{"formula": "In3GaS6", "sg": "I41/amd, No. 141", "xc": "r2SCAN+rVV10", "shear modulus [GPa]": 27, "Young's modulus [GPa]": 72}
{"formula": "CdTi4(AsO4)6", "sg": "P-1, No. 2", "xc": "r2SCAN", "shear modulus [GPa]": 43, "Young's modulus [GPa]": 102}
{"formula": "RhSn4", "sg": "I41/acd, No. 142", "xc": "r2SCAN", "shear modulus [GPa]": 36, "Young's modulus [GPa]": 93}
{"formula": "pyrochlore-type PbTiO3", "measured": "PbTiO3 (P4mm): Young's modulus 81 GPa (298 K)", "xc": "r2SCAN+U", "shear modulus [GPa]": 60, "Young's modulus [GPa]": 158}
{"formula": "Zn2SnSiN4", "sg": "Pna21", "xc": "r2SCAN+rVV10", "shear modulus [GPa]": 89, "Young's modulus [GPa]": 229}
{"formula": "Ti3PbC2", "sg": "P63/mmc", "xc": "r2SCAN", "shear modulus [GPa]": 104, "Young's modulus [GPa]": 256}
{"formula": "garnet-type Li3Pr3W2O12", "xc": "r2SCAN", "shear modulus [GPa]": 72, "Young's modulus [GPa]": 183}
{"formula": "Hf9GeTe17", "sg": "P3m1, No. 156", "xc": "r2SCAN", "shear modulus [GPa]": 15, "Young's modulus [GPa]": 36}
{"formula": "Ba7MgIr8F48", "sg": "P1", "xc": "r2SCAN", "shear modulus [GPa]": 22, "Young's modulus [GPa]": 55}
{"formula": "PbSc2S4", "sg": "Pnma, No. 62", "xc": "r2SCAN", "shear modulus [GPa]": 37, "Young's modulus [GPa]": 96}
{"formula": "Li2RhBi", "sg": "F-43m", "xc": "r2SCAN+rVV10", "shear modulus [GPa]": 27, "Young's modulus [GPa]": 73}
{"formula": "YSc2Ge6SbTe12", "sg": "C2/m, No. 12", "xc": "r2SCAN", "shear modulus [GPa]": 24, "Young's modulus [GPa]": 58}
{"formula": "Cu2SiO3", "sg": "P2221", "xc": "r2SCAN", "shear modulus [GPa]": 16, "Young's modulus [GPa]": 41}
{"formula": "Sr2BeAs2", "sg": "Pmmn", "xc": "r2SCAN+rVV10", "shear modulus [GPa]": 32, "Young's modulus [GPa]": 79}
{"formula": "Er2Pt9Ga3", "sg": "C2/c, No. 15", "xc": "r2SCAN", "shear modulus [GPa]": 47, "Young's modulus [GPa]": 131}
{"formula": "HfTiC2", "sg": "P4/mmm", "xc": "r2SCAN", "shear modulus [GPa]": 190, "Young's modulus [GPa]": 454}
{"formula": "Ba2ZnO2Cl2", "sg": "Cmce, No. 64", "xc": "r2SCAN", "shear modulus [GPa]": 27, "Young's modulus [GPa]": 69}
{"formula": "Gd2Y3Sc27O48", "sg": "R-3, No. 148", "xc": "r2SCAN", "shear modulus [GPa]": 81, "Young's modulus [GPa]": 211}
{"formula": "Li4CaMo3O12", "sg": "P2/c", "xc": "r2SCAN", "shear modulus [GPa]": 42, "Young's modulus [GPa]": 106}
{"formula": "Na2HI", "sg": "Cmcm", "xc": "r2SCAN+rVV10", "shear modulus [GPa]": 11, "Young's modulus [GPa]": 27}
{"formula": "Cr5B3", "sg": "I4/mcm, No. 140", "xc": "r2SCAN", "shear modulus [GPa]": 216, "Young's modulus [GPa]": 527}
{"formula": "scheelite HoVO4", "xc": "r2SCAN", "shear modulus [GPa]": 67, "Young's modulus [GPa]": 178}
{"formula": "TaSiTe", "sg": "P4/nmm, No. 129", "xc": "r2SCAN", "shear modulus [GPa]": 29, "Young's modulus [GPa]": 70}
{"formula": "TaNiRh", "sg": "I4mm, No. 107", "xc": "r2SCAN", "shear modulus [GPa]": 61, "Young's modulus [GPa]": 170}